First-principles data

Formula & System & Functional & Remark & Result \\
\hline
pristine W(110) & reaction Mo(PhEt)2 → C16H19Mo* + H* (by C-H scission; Mo(PhEt)2 = bis(ethylbenzene)molybdenum) at a full inhibitor layer of 3-hexyne (bound by hexyne → C6H9* + ½ H2; 3.4 per nm²), less one molecule per cell,, lateral cell area 1.48 nm², under 10 Pa of gas & transition-state theory on optB88-vdW//r2SCAN+rVV10 & not checked against measurements; a structure isn't fully relaxed; with estimated vibrations & log10 of the reaction probability per collision (250 °C) -1.9 \\
the gas-phase ligand exchange Ru(C2H5)Cp(CO)2 + AlH(CH3)2 → RuHCp(CO)2 + Al(C2H5)(CH3)2 & - & transition-state theory with Eckart tunneling on ωB97M-V//ωB97X-D3(BJ) & not checked against measurements & log10 of the reaction probability per collision (100 °C, high-pressure limit) -22.0; log10 of the reaction probability per collision (200 °C, high-pressure limit) -18.7; log10 of the reaction probability per collision (300 °C, high-pressure limit) -16.5; log10 of the reaction probability per collision (400 °C, high-pressure limit) -15.0 \\
gas-phase reaction IrF$_6$ + CH$_3$OH → Ir(CH$_3$O)F$_5$ + HF & - & transition-state theory with Eckart tunneling on ωB97M-V//ωB97X-D3(BJ) & this method missed its lab check on rates; strong spin-orbit coupling is left out & log10 of the reaction probability per collision (100 °C, high-pressure limit) -13.2; log10 of the reaction probability per collision (200 °C, high-pressure limit) -11.0; log10 of the reaction probability per collision (300 °C, high-pressure limit) -9.5; log10 of the reaction probability per collision (400 °C, high-pressure limit) -8.5 \\
gas-phase reaction Si(CH3)3(OCH3) + Si(OH)(CH3)(OSiH3)2 → Si(CH3)(OSiH3)2(OSi(CH3)3) + CH3OH & second reactant: a molecular model of a silanol beside a methyl; surface modeled: a low-k organosilicate & transition-state theory with Eckart tunneling on ωB97M-V//ωB97X-D3(BJ) & not checked against measurements & log10 of the reaction probability per collision (100 °C, high-pressure limit) -21.1; log10 of the reaction probability per collision (200 °C, high-pressure limit) -18.3; log10 of the reaction probability per collision (300 °C, high-pressure limit) -16.6; log10 of the reaction probability per collision (400 °C, high-pressure limit) -15.3 \\
hydroxylated m-ZrO$_2$($\bar{1}$11) slab carrying 4.5 bridging OH per nm² & reaction O-H* + Mo(NtBu)2(NMe2)2 → O-Mo(NtBu)2(NMe2)* + HNMe2 (Mo(NtBu)2(NMe2)2 = bis(tert-butylimido)bis(dimethylamido)molybdenum), lateral cell area 1.33 nm², under 10 Pa of gas & transition-state theory on ωB97M-V//r2SCAN+rVV10 & r2SCAN+rVV10 missed its lab check on sticking probabilities; a lower path may exist & log10 of the reaction probability per collision (250 °C) 0.0 \\
the gas-phase abstraction Si(CH3)4 + OH → Si(CH2)(CH3)3 + H2O & - & transition-state theory with Eckart tunneling on ωB97M-V//ωB97X-D3(BJ) & - & log10 of the reaction probability per collision (100 °C, high-pressure limit) -2.9; log10 of the reaction probability per collision (200 °C, high-pressure limit) -2.9; log10 of the reaction probability per collision (300 °C, high-pressure limit) -2.9; log10 of the reaction probability per collision (400 °C, high-pressure limit) -2.8 \\
non-crystalline Al$_2$O$_3$ with 7.2 surface OH groups per square nanometer & reaction [C2H5O]* + Mo(NtBu)2(NMe2)2 → NMe2* + [C2H5O]Mo(NtBu)2(NMe2) (Mo(NtBu)2(NMe2)2 = bis(tert-butylimido)bis(dimethylamido)molybdenum) at a full inhibitor layer of ethanol (bound by EtOH + OH* → C2H5O* + H2O; 5.4 per nm²), less one molecule per cell,, lateral cell area 1.11 nm², under 10 Pa of gas & transition-state theory on rev-vdW-DF2//r2SCAN+rVV10 & not checked against measurements; from a constrained structure, not a true saddle; one patch of a glass that a learned potential made; the constraint may raise the top; the slab has a lower form; with estimated vibrations & log10 of the reaction probability per collision (250 °C) -22.3 \\
exchange reaction Ir(CH$_2$CHCH$_2$)(CO)$_3$(g) + Al(CH$_3$)$_3$(g) → Ir(CH$_3$)(CO)$_3$(g) + Al(CH$_2$CHCH$_2$)(CH$_3$)$_2$(g) & - & transition-state theory with Eckart tunneling on ωB97M-V//ωB97X-D3(BJ) & not checked against measurements; part of the path wasn't followed, so the barrier may be higher; a lower saddle may exist & log10 of the reaction probability per collision (100 °C, high-pressure limit) -16.0; log10 of the reaction probability per collision (200 °C, high-pressure limit) -13.9; log10 of the reaction probability per collision (300 °C, high-pressure limit) -12.5; log10 of the reaction probability per collision (400 °C, high-pressure limit) -11.5 \\
gas-phase oxidative-addition pathway from Ru(C$_6$H$_6$) + CH$_3$OH to RuH(C$_6$H$_6$)(CH$_3$O) & - & transition-state theory with Eckart tunneling on ωB97M-V//ωB97X-D3(BJ) (ωB97X-V for some structures) & this method missed its lab check on rates; needs a change of spin, so may be far slower; may be far slower at low pressure & log10 of the reaction probability per collision (100 °C, singlet path, high-pressure limit) -6.3; log10 of the reaction probability per collision (200 °C, singlet path, high-pressure limit) -6.2; log10 of the reaction probability per collision (300 °C, singlet path, high-pressure limit) -6.1; log10 of the reaction probability per collision (400 °C, singlet path, high-pressure limit) -6.0 \\
gas-phase reaction Hf(CH3O)3Cp + SiH3OH → Hf(OSiH3)(CH3O)3 + CpH & second reactant: a molecular model of a lone silanol, in its smallest model; surface modeled: silica & transition-state theory with Eckart tunneling on ωB97M-V//ωB97X-D3(BJ) & not checked against measurements & log10 of the reaction probability per collision (100 °C, high-pressure limit) -12.0; log10 of the reaction probability per collision (200 °C, high-pressure limit) -10.8; log10 of the reaction probability per collision (300 °C, high-pressure limit) -10.0; log10 of the reaction probability per collision (400 °C, high-pressure limit) -9.4 \\
the gas-phase ligand exchange GeCl4 + Al(N(CH3)2)3 → GeCl3N(CH3)2 + Al(N(CH3)2)2Cl & - & transition-state theory with Eckart tunneling on ωB97M-V//ωB97X-D3(BJ) & not checked against measurements; overstated, as the saddle lies below the reactants & log10 of the reaction probability per collision (100 °C, high-pressure limit) -4.9; log10 of the reaction probability per collision (200 °C, high-pressure limit) -5.1; log10 of the reaction probability per collision (300 °C, high-pressure limit) -5.2; log10 of the reaction probability per collision (400 °C, high-pressure limit) -5.3 \\
amorphous Si3N4 with 4.3 NH2 and 4.3 NH per nm² & reaction N-H* + Hf(OtBu)4 → N-Hf(OtBu)3* + tBuOH (Hf(OtBu)4 = tetrakis(tert-butoxo)hafnium) at a full inhibitor layer of acetic acid (bound by AcOH + NH2* → C2H3O2* + NH3; 4.3 per nm²), 1.16 nm² cell, gas at 10 Pa & transition-state theory on HSE06-D3(BJ)//r2SCAN+rVV10 & not checked against measurements; from a constrained structure, not a true saddle; its edge-sharing tetrahedra may be unusually reactive; one patch of a glass that a learned potential made; the slab has a lower form; with estimated vibrations & log10 of the reaction probability per collision (250 °C) -28.8 \\
bare TiN(100) slab & reaction [C4H9S]* + MoCl5 → Cl* + [C4H9S]MoCl4 at a full inhibitor layer of butanethiol (bound by BuSH → C4H9S* + ½ H2; 5.6 per nm²), less one molecule per cell,, lateral cell area 1.78 nm², under 10 Pa of gas & transition-state theory on rev-vdW-DF2//r2SCAN+rVV10 & not checked against measurements; from a constrained structure, not a true saddle; the reference layer relaxed to a lower form; the top may be a constrained point on the way into the layer; with estimated vibrations & log10 of the reaction probability per collision (400 °C) -5.9 \\
gas-phase reaction MoH2Cp2 + SiF(OSiH3)3 → MoHCp2F + SiH(OSiH3)3 & second reactant: a molecular model of a fluoride; surface modeled: silica & transition-state theory with Eckart tunneling on ωB97M-V//ωB97X-D3(BJ) & not checked against measurements & log10 of the reaction probability per collision (100 °C, high-pressure limit) -32.0; log10 of the reaction probability per collision (200 °C, high-pressure limit) -26.7; log10 of the reaction probability per collision (300 °C, high-pressure limit) -23.3; log10 of the reaction probability per collision (400 °C, high-pressure limit) -20.8 \\
gas-phase reaction Si(CH3)3(N(CH3)2) + Si(OH)(OSiH3)3 → Si(OH)(CH3)3 + Si(OSiH3)3(N(CH3)2) & second reactant: a molecular model of a lone silanol; surface modeled: silica & transition-state theory with Eckart tunneling on ωB97M-V//ωB97X-D3(BJ) & not checked against measurements; part of the path wasn't followed, so the barrier may be higher & log10 of the reaction probability per collision (100 °C, high-pressure limit) -20.1; log10 of the reaction probability per collision (200 °C, high-pressure limit) -18.0; log10 of the reaction probability per collision (300 °C, high-pressure limit) -16.5; log10 of the reaction probability per collision (400 °C, high-pressure limit) -15.5 \\
gas-phase reaction Hf(CH3)2Cp2 + cyclo[OSiH2OSiH2] → Hf(OSiH2OSiH2CH3)(CH3)Cp2 & second reactant: a molecular model of a siloxane ring of two Si; surface modeled: silica & transition-state theory with Eckart tunneling on ωB97M-V//ωB97X-D3(BJ) & not checked against measurements; overstated, as the saddle lies below the reactants & log10 of the reaction probability per collision (100 °C, high-pressure limit) -7.7; log10 of the reaction probability per collision (200 °C, high-pressure limit) -7.6; log10 of the reaction probability per collision (300 °C, high-pressure limit) -7.5; log10 of the reaction probability per collision (400 °C, high-pressure limit) -7.4 \\